DFT results

Mg3Mn2HgSe6 (space group P3m1); mTASK (remark: not the ground state); net magnetization 0.83 μ_B/atom
monoclinic ordered CuIn0.5Al0.5O2 (space group P2/m); LDA; lowest zone-centre optic mode frequency (negative when imaginary) 49.10 cm-1
TiNbCoSi2 (space group I-4m2); LDA; net magnetization 0.29 μ_B/atom
Ta6CN2 (space group P312); r2SCAN; atomic volume 13.4 Å^3/atom